Simulation summary

When Ba2PtAu (space group R3m) is calculated with SCAN+rVV10, the DOS near EF (about ±0.4 eV) is 0.659 states/eV per atom.

We ran r²SCAN on Ta2SiGe3 (space group Amm2) and found that its DOS near EF (about ±0.4 eV) is 0.263 states/eV per atom.

We ran DFT-LDA on LaAuIn3 (space group I4mm) and found that its DOS near EF (about ±0.4 eV) is 0.352 states/eV per atom.

When ZrSe2 (space group R3m) is calculated with optB86b-vdW, the DOS near EF (about ±0.4 eV) is 0.552 states/eV per atom.

When NiAuCuIn (space group P42/mmc) is calculated with r²SCAN, the DOS near EF (about ±0.4 eV) is 0.393 states/eV per atom.

When Rh4Co2Al3Pt3 (space group Cmmm) (2 + 2 superlattice) is calculated with GGA-PBEsol, the DOS near EF (about ±0.4 eV) is 0.989 states/eV per atom, the DOS spin polarization near EF is -17.38 % and the maximum atom-resolved spin moment is 2.042 μ_B.

When ZnGaPO (space group Pmc2_1) is calculated with GGA-PBEsol, the DOS near EF (about ±0.4 eV) is 0.137 states/eV per atom.

We ran LAK on TiCuAu (space group P6/mmm) (1 + 1 superlattice) and found that its DOS near EF (about ±0.4 eV) is 0.669 states/eV per atom.